Relaxed structures from a DFT study of the reaction O-Ni(iPr-amd)* + H2 → O-NiH* + HiPr-amd (co-reactant's ligand exchange; following O-H* + Ni(iPr-amd)2 → O-Ni(iPr-amd)* + HiPr-amd; the grafted Ni is bonded to one O and one OH of the surface; iPr-amd = N,N'-diisopropylacetamidinato) on α-cristobalite SiO2(101) with 4.9 single silanols per nm²

They can include metastable forms and reference structures, such as a clean host or a free molecule. Learned potentials proposed many of the starting structures, and made any amorphous part.

A slab (H16NiO64Si32, net moment 2 μB), relaxed in r2SCAN+rVV10 with the first 40 atoms held:
113
Lattice="12.8567 0 0 -2.0524 12.6918 0 0 0 25" pbc="T T F"
H 7.08 2.814 6
H 3.353 5.987 6
H -0.375 9.16 6
H 8.755 12.333 6
H 1.73 0.184 6.474
H 10.859 3.357 6.474
H 7.132 6.53 6.474
H 3.405 9.703 6.474
O 5.86 1.102 7.332
O 2.133 4.275 7.332
O 11.262 7.448 7.332
O 7.535 10.621 7.332
Si 6.589 2.542 7.355
Si 2.862 5.715 7.355
Si -0.866 8.888 7.355
Si 8.264 12.061 7.355
Si 2.254 0.294 7.843
O 9.266 0.518 7.774
Si 11.383 3.467 7.843
O 5.539 3.691 7.774
Si 7.656 6.64 7.843
O 1.812 6.864 7.774
Si 3.929 9.813 7.843
O 10.942 10.037 7.774
O 0 2.816 7.898
O 9.129 5.989 7.898
O 5.402 9.162 7.898
O 1.675 12.335 7.898
Si 5.232 0.017 8.345
O 2.383 1.84 8.29
Si 1.505 3.19 8.345
O 11.512 5.013 8.29
Si 10.634 6.363 8.345
O 7.785 8.186 8.29
Si 6.907 9.536 8.345
O 4.058 11.358 8.29
O 7.806 2.577 8.414
O 4.078 5.75 8.414
O 0.351 8.923 8.414
O 9.48 12.096 8.414
Si 5.377 4.891 8.848
Si 1.65 8.064 8.85
Si 9.103 1.718 8.853
O 10.408 2.672 8.862
O 6.679 5.847 8.864
O 2.95 9.023 8.866
Si 10.781 11.241 8.852
O -0.771 12.193 8.864
O 5.267 0.669 9.814
O 1.555 3.823 9.829
O 10.646 7 9.828
O 6.895 10.167 9.83
O 8.903 1.138 10.344
O 5.175 4.292 10.333
O 1.447 7.486 10.346
O 10.611 10.691 10.363
O 0.095 2.15 11.217
Si 4.643 0.431 11.269
Si 0.887 3.561 11.269
O 9.221 5.367 11.302
Si 10.011 6.779 11.297
O 5.472 8.552 11.336
Si 6.275 9.961 11.309
O 1.802 11.698 11.275
O 3.578 1.604 11.595
O -0.122 4.768 11.614
O 9.023 8.001 11.649
O 5.275 11.178 11.663
Si 5.706 4.515 11.846
Si 9.409 1.358 11.867
Si 1.963 7.65 11.871
Si -1.759 10.892 11.894
O 7.16 3.858 12.049
O 10.881 0.714 12.056
O 3.433 7.03 12.063
O -0.275 10.28 12.118
O 9.569 2.927 12.214
O 5.841 6.08 12.191
Si 12.405 1.121 12.346
O 2.089 9.225 12.257
Si 1.278 10.6 12.328
O -1.624 12.455 12.301
O 5.793 0.478 12.384
O 2.036 3.536 12.415
Si 8.687 4.273 12.377
O 11.206 6.773 12.388
Si 4.971 7.425 12.39
O 7.479 9.978 12.381
Si 3.405 2.739 12.732
O 4.647 3.76 12.823
Si -0.351 5.892 12.762
O 0.926 6.886 12.842
Si 8.791 9.13 12.798
Si 5.057 12.302 12.828
O 8.379 0.618 12.857
O 10.078 10.114 12.86
O 12.554 1.845 13.806
O 8.757 4.858 13.883
O 5.224 7.905 13.914
O 1.625 11.209 13.855
H 1.412 12.147 13.984
O 3.233 1.93 14.152
H -0.51 4.212 14.222
O -0.647 5.165 14.184
H 9.602 5.168 14.225
H 0.531 1.704 14.265
O 8.611 8.482 14.264
O 4.765 11.659 14.258
H 4.557 8.466 14.35
H 7.734 8.144 14.478
Ni 3.374 10.679 14.837
H 3.668 2.313 14.917
H 3.179 9.189 15.071
